Simulation summary

Sr(PF6)2 (P-4m2) / r2SCAN+rVV10 / computed monolayer bandgap E_g 8.98 eV